Computed values

compound  symmetry  theory  remark  CBM effective mass [m₀]
ZrSHCl  R3m, #160  r2SCAN+D3(BJ)  -  1.03
HgHfI6  R-3  r2SCAN  -  0.96
ordered Ba3In2As0.5P3.5  P1, #1  PBEsol  -  0.31
AlScGe2O7  C2, #5  r2SCAN+D3(BJ)  -  0.44
Cs2GaCl5  I4mm, #107  AM05  -  0.72
Ga6As5Sb  Pmm2, #25  r2SCAN  -  0.04
Mg3Zn4S7  R3m, #160  r2SCAN  -  0.23
ordered ZrTa0.5Nb2.5O6  P1, #1  r2SCAN+D3(BJ)-ATM  doubtful  2.38
Sn2Mg2S3Se  Pmm2  HISS+SOC  -  0.45
GeS2O8  C2/m  LDA  -  0.81
Ti2PtS4Se2  C2/m, #12  r2SCAN  doubtful  0.88
Mg3Zn3S2Se4  Cm, #8  r2SCAN  -  0.19
half-Heusler NbIrSn  -  PBEsol  -  0.22
ScAl4N5  I-4m2  LDA  -  0.48
KB2NbO6  R-3, #148  r2SCAN+D3(BJ)  doubtful  1.22
CsKSe  P4/nmm, #129  MVS  -  0.32
ordered CsYMg0.5Cd0.5Se3  Amm2, #38  r2SCAN  -  0.62
SrBi2S4  R-3m, #166  LDA  -  0.25
SrPbSe2  R-3m, #166  LDA  -  0.20
LiSc2NbO6  R3, #146  r2SCAN  doubtful  2.48
ordered Ge0.2Si0.8C  I-4, #82  PBEsol  doubtful  0.29
ordered Mg0.5Zn0.5Se  I-42d, #122  SCAN+rVV10  -  0.17
Rb2CdO2  I4/mmm  PBEsol  -  0.63
Sc2CuAgSe4  Cm, #8  r2SCAN  doubtful  0.89
GaTaO4  Cmmm, #65  PBEsol  -  0.60
Sc2In2Y3N7  R3m, #160  HSE06  -  0.44
BaCaTi2O6  R3  PBEsol  doubtful  3.76
Cs3VO4  Imm2, #44  HSE06  -  0.62
ordered TiPtGe0.5Sn0.5  R3m, #160  r2SCAN  -  0.61
SnHfSi2O8  C2/m, #12  PBEsol  -  0.40
TiSi3C4  Amm2, #38  MVS  doubtful  0.43
Ga7N3As4  R3, #146  PBEsol  -  0.04